According to HSE06@PBE, 3R-WS2 (space group R3m) (-1.5% equibiaxial strain in (0001)) has a computed direct band gap of 2.721 eV. Measurements on unstrained WS2 (3R, R3m) find a smallest direct gap of 2.06 eV (77 K, A exciton transition energy, exciton binding not added). At the PBE0@PBE level, a sheet of WSe2 shows a computed direct band gap of 2.900 eV. According to DFT-r2SCAN, MgSn2O5 (space group Cmcm) has a computed direct band gap of 2.735 eV. According to DFT-PBEsol, KScSn2O6 (space group P4/mmm) has a computed direct band gap of 1.676 eV.